Simulation summary

[DFT-LDA] NaRb2P in P6_3/mmc, +1.5% biaxial strain in the (0001) plane: frequency of the lowest Γ-point optical mode (negative values denote imaginary frequencies) = 53.93 cm⁻¹
[optB88-vdW] RhSr2 in Fm-3m: E_f = -0.22 eV atom⁻¹